SnC (P63mc) by revPBE => calculated bandgap energy 1.14 eV
ordered BaI₀.₂₅Cl₁.₇₅ (#6) by HSE06@PBE => calculated bandgap energy 5.19 eV
K1 O6 Sc1 Ti2 (#38) by PBEsol => calculated bandgap energy 2.46 eV
ordered InGa₀.₅Al₀.₅Se₃, 2D sheet by PBE => calculated bandgap energy 1.18 eV